First-principles data

When orthorhombic CdZnS₂ (space group Pmc2₁, #26) is calculated with r2SCAN, the stiffness coefficient c44 is 21.4 GPa, the stiffness coefficient c55 is 20.1 GPa and the stiffness coefficient c66 is 21.3 GPa.
When orthorhombic Ni₃Cu (space group Pmmm, #47) is calculated with r2SCAN, the stiffness coefficient c11 is 344 GPa, the stiffness coefficient c12 is 175 GPa, the stiffness coefficient c13 is 99.4 GPa, the stiffness coefficient c22 is 259 GPa, the stiffness coefficient c23 is 168 GPa and the stiffness coefficient c33 is 338 GPa.
When triclinic Pd₈BiSb₂ (space group P1̄, #2) is calculated with r2SCAN, the stiffness coefficient c45 is -4.7 GPa, the stiffness coefficient c46 is 0.6 GPa and the stiffness coefficient c56 is -0.5 GPa.
When Mn5Cr4O12 (space group P-1) is calculated with r2SCAN+U, the stiffness coefficient c45 is 5.0 GPa, the stiffness coefficient c46 is 4.2 GPa and the stiffness coefficient c56 is -2.5 GPa.